* SrIrGaO6 (P312): SevenNet-0 (machine-learned potential) (remark: without LO-TO splitting) top optical phonon 663 cm-1